* Sn3SbSe2 (No. 62): r2SCAN+rVV10 worst-axis resistivity scaling figure of merit ρ_0 × λ 39.4 ×10⁻¹⁶ Ω m²
* Y2Pd2Pt4B (No. 139): r2SCAN worst-axis resistivity scaling figure of merit ρ_0 × λ 20.7 ×10⁻¹⁶ Ω m²
* La5MgGa4 (No. 123): r2SCAN worst-axis resistivity scaling figure of merit ρ_0 × λ 35.8 ×10⁻¹⁶ Ω m²
* YPt3As (No. 107): r2SCAN worst-axis resistivity scaling figure of merit ρ_0 × λ 19.0 ×10⁻¹⁶ Ω m²
* MgZr2Rh2 (No. 71): r2SCAN worst-axis resistivity scaling figure of merit ρ_0 × λ 16.0 ×10⁻¹⁶ Ω m²
* HfZr5C5 (C2/m): r2SCAN worst-axis resistivity scaling figure of merit ρ_0 × λ 28.8 ×10⁻¹⁶ Ω m²
* Zr2NbGe (No. 123): r2SCAN worst-axis resistivity scaling figure of merit ρ_0 × λ 19.1 ×10⁻¹⁶ Ω m²
* NiRhCu6 (No. 123): r2SCAN worst-axis resistivity scaling figure of merit ρ_0 × λ 8.78 ×10⁻¹⁶ Ω m²
* Hf2AsTe2 (No. 166): r2SCAN+rVV10 worst-axis resistivity scaling figure of merit ρ_0 × λ 127 ×10⁻¹⁶ Ω m²
* V4GaSiC2 (No. 187): r2SCAN worst-axis resistivity scaling figure of merit ρ_0 × λ 55.4 ×10⁻¹⁶ Ω m²
* Zr3Bi (No. 82): r2SCAN worst-axis resistivity scaling figure of merit ρ_0 × λ 64.5 ×10⁻¹⁶ Ω m²
* SrCuGaGe2 (No. 119): r2SCAN worst-axis resistivity scaling figure of merit ρ_0 × λ 40.8 ×10⁻¹⁶ Ω m²
* La3Mg7Rh4 (C2/m): r2SCAN worst-axis resistivity scaling figure of merit ρ_0 × λ 31.6 ×10⁻¹⁶ Ω m²
* Ti4CoRh (No. 123): r2SCAN worst-axis resistivity scaling figure of merit ρ_0 × λ 42.1 ×10⁻¹⁶ Ω m²
* LaMnGe3 (I4mm): r2SCAN worst-axis resistivity scaling figure of merit ρ_0 × λ 57.1 ×10⁻¹⁶ Ω m²
* SrHfBi3 (No. 57): r2SCAN+rVV10 worst-axis resistivity scaling figure of merit ρ_0 × λ 320 ×10⁻¹⁶ Ω m²